Calculations on Re substituting for Mo at the Σ3 (111)[1-10] symmetric tilt grain boundary in bcc Mo (0 K tensile test normal to the grain boundary with no lateral cell relaxation, one Re atom for every 0.17 nm² of boundary, 30-site bicrystal model measuring 4.5 Å in its narrowest direction with a boundary every 14 Å, original gauge length for strain taken as the clean bicrystal's length) with DFT (r2SCAN) yield a distance between the Mo-Mo neighbours that the load stretches most (at 0% strain) of 2.84 Å and a largest void radius at 0% strain (measured to the nearest nucleus) of 2.1 Å.